rhombohedral PtTe in R-3m, #166 by rSCAN -> N(E) within ~0.4 eV of E<sub>F</sub> 0.443 states/eV per atom
trigonal ordered Mg<sub>0.5</sub>Cd<sub>0.5</sub>Te in P3m1, #156, Bi<sub>Te</sub> (next to 3 Cd and 1 Mg), substitution level 1/18 by DFT (PBE) -> unit-cell parameter a 4.634 Å, unit-cell edge length c 7.638 Å, average of the 4 shortest interatomic distances from the doping site 2.892 Å, relative change in volume per atom 0.401 %
rhombohedral MoSeTe in R3m, #160, free-standing 2D crystal, 2-layer slab by r2SCAN meta-GGA -> calculated E<sub>g</sub> 0.8 eV
tetragonal IrRhNiAl<sub>3</sub> in P4mm, #99 by DFT-LDA (remark: doubtful: the average over energy may be far from the value at the Fermi level itself, and can even change the other way) -> N(E) within ~0.4 eV of E<sub>F</sub> 0.384 states/eV per atom
cubic Mn (manganese) in Fm-3m, #225, (311)-oriented surface, d<sub>slab</sub> = 13.6 Å by DFT (PBEsol) (remark: doubtful) -> avg. NN distance r<sub>NN</sub> 2.364 Å, slab thickness between the outermost nuclei 12.18 Å, smallest interatomic separation 2.286 Å
orthorhombic ordered Zr<sub>0.5</sub>Ti<sub>0.5</sub>O<sub>2</sub> in Pmc2<sub>1</sub>, #26, (110)-oriented surface, d<sub>slab</sub> = 10.8 Å by MACE-MPA-0 (machine-learned potential) (remark: doubtful) -> surface energy per unit area 0.5 J/m2
hexagonal ZrN (zirconium nitride) in P6<sub>3</sub>/mmc, #194, C<sub>i</sub>[0], supercell of 36 atoms, under nitrogen-rich conditions by rSCAN (remark: doubtful: it includes the strain energy of another functional's geometry) -> formation energy E<sub>f</sub> 4.4 eV
cristobalite silica in P4<sub>1</sub>2<sub>1</sub>2, #92, (001)-oriented surface, d<sub>slab</sub> = 6.8 Å by HSE06@PBE -> EA 3.7 eV; vs lab value: SiO2 (amorphous): electron affinity = 0.9 eV (300 K, approximate)